First-principles data

We ran r²SCAN on an N vacancy in a stack of amorphous HfO2 between TaN(001) electrodes (4.5 Å inside the electrode from interface 1, at a site bonded to 6 Ta, 8.0×10¹³ per cm²) (remark: one site in one model) and found that its shortest distance across the vacancy, Ta-Ta is 2.84 Å.